Simulation summary

crystal, space group, system, functional, remark, result, experiment
an adatom of Se on free-standing monolayer 1T-SnSe2, -, -, dielectric-dependent range-separated hybrid r2SCAN, such values missed their lab check, ε(0/2+) − E_v 0.79 eV; E_c − ε(0/2+) 1.57 eV; CTL (+2/0) w.r.t. vacuum -6.26 eV, -
ferroelectric orthorhombic HfO2, -, Ta in an interstitial position (Ta_{i}), hybrid DFT (HSE06), "a lower state may be missing; spin-orbit coupling matters here, and is left out; less sure for a partly filled d or f shell; an unsure finite-size correction; the host's gap may be too narrow; this method missed its lab check", ε(4+/5+) − E_v 2.81 eV; E_c − ε(4+/5+) 3.26 eV, -
4H-SiC, -, "Pd substituting for Si (Pd_{Si}), Wyckoff 2b site, 4-fold coordinated by C, mean neighbour distance 1.89 Å", hybrid DFT (HSE06), less sure for a partly filled d or f shell; the host's gap may be too narrow, ε(+/2+) − E_v 0.38 eV; E_c − ε(+/2+) 2.76 eV; ε(0/+) − E_v 0.95 eV; E_c − ε(0/+) 2.19 eV; ε(-/0) − E_v 1.48 eV; E_c − ε(-/0) 1.66 eV, -
HfZrO4, "Pc, monoclinic", "W substituting for Hf (W_{Hf}), total magnetization (μB): 0 for q = +2, 1 for q = +1", DFT (r2SCAN), this method missed its lab check, ε(+/2+) − E_v 2.45 eV; E_c − ε(+/2+) 2.02 eV, -
cubic SrTiO3, Pm-3m, Mo on Ti's site, DD-RSH-CAM, a charge may not be stable; less sure for a partly filled d or f shell, ε(-/0) − E_v 3.26 eV; E_c − ε(-/0) 1.01 eV, -
β-Si3N4, -, "Pb substituting for Si (Pb_{Si}), total magnetization (μB): 0 for q = 0, 1 for q = -1", DFT (r2SCAN), one charge is never the lowest (negative U); this method missed its lab check, ε(-/0) − E_v 3.24 eV; E_c − ε(-/0) 1.75 eV, -
zinc-blende CdS, F-43m, Cr on Cd's site, DD-RSH-CAM, less sure for a partly filled d or f shell; this method missed its lab check, ε(0/+) − E_v 0.80 eV; E_c − ε(0/+) 1.88 eV, "CdS (P63mc): defect level above the valence band 1.47 eV (for Cr, donor (0/+), substitutional on cation site)"
LiNbO3-type LiTaO3, -, Zr substituting for Li (Zr_{Li}), r2SCAN with HSE06 band edges + a polaron self-interaction correction, less sure for a partly filled d or f shell; a charge may not be stable; the host's gap is unsure, ε(2+/3+) − E_v 4.74 eV; E_c − ε(2+/3+) 0.70 eV; ε(+/2+) − E_v 4.83 eV; E_c − ε(+/2+) 0.60 eV, -
rhombohedral LaAlO3, R-3c, "vacancy of La next to a vacancy of O, in its lowest form at each charge", DD-r2SCAN, not checked against measurements, ε(-/0) − E_v 0.98 eV, -
(O2)_S defect in isolated 1L 1T-ZrS2, -, -, r2SCAN+rVV10 + SOC, the same atoms are lower as another defect; one charge is never the lowest in HSE06 (negative U); such values missed their lab check, ε(+/2+) − E_v -0.12 eV; E_c − ε(+/2+) 1.61 eV; CTL (+2/+1) w.r.t. vacuum -6.88 eV; ε(0/+) − E_v -0.51 eV; E_c − ε(0/+) 2.01 eV; CTL (+1/0) w.r.t. vacuum -7.27 eV, -
Co on Hf's site in free-standing monolayer 1T-HfS2, -, -, r2SCAN+rVV10 + SOC, such values missed their lab check, ε(-/0) − E_v 0.30 eV; E_c − ε(-/0) 1.26 eV; CTL (0/-1) w.r.t. vacuum -6.34 eV; ε(2-/-) − E_v 1.54 eV; E_c − ε(2-/-) 0.02 eV; CTL (-1/-2) w.r.t. vacuum -5.10 eV, -
alpha-Al2O3, "R-3c, rhombohedral", "Ir substituting for Al (Ir_{Al}), total magnetization (μB): 1 for q = -1, 2 for q = -2", hybrid DFT (HSE06), one charge is never the lowest (negative U); the spin is unsure, ε(2-/-) − E_v 7.10 eV; E_c − ε(2-/-) 1.02 eV, -
Y3Al5O12 garnet, -, S substituting for O (S_{O}), DD-RSH-CAM, an unsure finite-size correction; the host's gap may be too wide, ε(4+/6+) − E_v 2.60 eV; E_c − ε(4+/6+) 5.49 eV, -
"H_ad–Fe_W complex, free-standing 2H-phase WS2 single layer", -, -, hybrid DFT (HSE06), such values missed their lab check, ε(2-/-) − E_v 2.54 eV; E_c − ε(2-/-) -0.18 eV; CTL (-1/-2) w.r.t. vacuum -3.57 eV, -
C, "Fd-3m, cubic", "Al–As defect pair (Al_{C}–As_{C}), minimum-energy configuration at every charge state", hybrid DFT (HSE06), the pair may not be bound, ε(0/+) − E_v 1.12 eV; pressure coefficient of the (+1/0) transition level relative to the valence band maximum 9 meV/GPa; pressure coefficient of the energy separation from the (+1/0) level up to the CBM -4 meV/GPa, -
zinc-blende SiGe, -, "Mn substituting for Si (Mn_{Si}), ordered alloy, total magnetic moment 4 μB for q = -1 and 5 μB for q = -2", DD-r2SCAN, -, ε(2-/-) − E_v 0.72 eV; E_c − ε(2-/-) 0.38 eV, -
extra La atom in hydrogenated amorphous silicon carbide (SiC:H) with 42% H, -, average of the lowest-energy sites of the cells, r2SCAN+rVV10 on r2SCAN geometries, not checked against measurements; the glass is a bond-switching model; charge or spin leaves the guest in some cells, ε(0/+) − E_v 1.96 eV, -
α-Ge, -, "Bi–vacancy pair (E center) (Bi_{Ge}–V_{Ge}), total magnetization (μB): 1 for q = -2, 0 for q = -3", DD-r2SCAN, depends on the cell's size, ε(3-/2-) − E_v 0.56 eV; E_c − ε(3-/2-) 0.15 eV, -
rutile MgF2, -, W substituting for Mg (W_{Mg}), hybrid DFT (HSE06), "spin-orbit coupling matters here, and is left out; less sure for a partly filled d or f shell; a charge may not be stable; the host's gap may be too narrow", ε(2-/0) − E_v 9.20 eV; E_c − ε(2-/0) 0.27 eV, -
wurtzite GaN, "P6_3mc, hexagonal", "Cu substituting for Ga (Cu_{Ga}), total magnetization (μB): 1 for q = -1, 0 for q = -2", HISS, this method missed its lab check, ε(2-/-) − E_v 3.26 eV; E_c − ε(2-/-) 0.80 eV, -
ZB InP, -, "vacancy on the In sublattice (V_{In}), total magnetization (μB): 1 for q = -2, 0 for q = -3", DFT (r2SCAN), this method missed its lab check, ε(3-/2-) − E_v 0.71 eV; E_c − ε(3-/2-) 0.32 eV, -
isolated Sb adatom on an unsupported 1T-PtS2 monolayer, -, -, r2SCAN+rVV10 + SOC, such values missed their lab check, ε(-/0) − E_v 1.24 eV; E_c − ε(-/0) 0.77 eV; CTL (0/-1) w.r.t. vacuum -5.36 eV, -
Ag on Te's site in free-standing monolayer 2H-MoTe2, -, -, rev-vdW-DF2, such values missed their lab check, ε(0/+) − E_v 0.31 eV; E_c − ε(0/+) 0.80 eV; CTL (+1/0) w.r.t. vacuum -4.77 eV; ε(-/0) − E_v 0.97 eV; E_c − ε(-/0) 0.14 eV; CTL (0/-1) w.r.t. vacuum -4.11 eV, -
B-Ta2O5, -, C in an interstitial position (C_{i}), G₀W₀@r2SCAN + r2SCAN relaxation energies, a lower state may be missing; the host's gap is unsure; not converged with the cell's size; not checked against measurements, ε(0/4+) − E_v 3.51 eV; ε(2-/0) − E_v 3.89 eV, -
monoclinic Ga2O3, -, "Zn substituting for Ga (Zn_{Ga}), 4i site, CN = 4 (O), mean d = 1.85 Å", r2SCAN with HSE06 band edges + a polaron self-interaction correction, the host's gap may be too narrow; this method missed its lab check, ε(-/0) − E_v 1.47 eV; E_c − ε(-/0) 2.72 eV, "Ga2O3 (β, C2/m): defect level above the valence band 0.79 eV (film, for Zn, deep acceptor, Zn on Ga site, Mg-Zn co-doped, optical absorption)"
excess Au atom in non-crystalline As2Se3, -, average of the lowest-energy sites of the cells, r2SCAN+rVV10 on r2SCAN geometries, not checked against measurements; a learned potential made the glass; the guest binds to a flaw of the glass in some cells, ε(-/+) − E_v 0.64 eV, -
c-In2O3, -, "Cu substituting for In (Cu_{In}), on In bonded to 6 O at 2.19 Å on average, magnetization 2 μB per cell at charge 0 and 1 μB per cell at charge -1, not the lowest-energy form at charge 0", DFT (r2SCAN), this method missed its lab check, ε(-/0) − E_v 1.36 eV; E_c − ε(-/0) 0.31 eV, -
C_S in a puckered SnS single layer without substrate, -, -, dielectric-dependent range-separated hybrid r2SCAN, an unsure charge correction; such values missed their lab check, ε(+/2+) − E_v 0.62 eV; E_c − ε(+/2+) 2.47 eV; CTL (+2/+1) w.r.t. vacuum -5.06 eV; ε(2-/-) − E_v 1.95 eV; E_c − ε(2-/-) 1.13 eV; CTL (-1/-2) w.r.t. vacuum -3.72 eV, -
excess Y atom in non-crystalline SiO2, -, average of the lowest-energy sites of the cells, r2SCAN+rVV10 on r2SCAN geometries, not checked against measurements; a learned potential made the glass; charge or spin leaves the guest in some cells, ε(2+/3+) − E_v 2.17 eV; ε(+/2+) − E_v 2.19 eV, -
diamond cubic Si, "Fd-3m, cubic", "Fe in an interstitial position (Fe_{i}), minimum-energy configuration at every charge state", hybrid DFT (HSE06), -, ε(0/+) − E_v 0.74 eV; pressure coefficient of the (+1/0) transition level relative to the valence band maximum -28 meV/GPa; pressure coefficient of the energy separation from the (+1/0) level up to the CBM 10 meV/GPa, "Si (Fd-3m): defect level above the valence band 0.375 eV (for Fe, deep donor, (0/+), tetrahedral interstitial, EPR)"
α-quartz SiO2, P3221, "Re on Si's site, in its lowest form at each charge", hybrid DFT (HSE06), not checked against measurements, ε(0/+) − E_v 3.81 eV; pressure coefficient of the (+1/0) transition level relative to the valence band maximum 44 meV/GPa; pressure coefficient of the energy separation from the (+1/0) level up to the CBM 61 meV/GPa, -
a vacancy of Se in free-standing monolayer 2H-WSe2, -, -, r2SCAN+rVV10 + SOC, such values missed their lab check, ε(-/0) − E_v 1.29 eV; E_c − ε(-/0) 0.12 eV; CTL (0/-1) w.r.t. vacuum -3.80 eV, -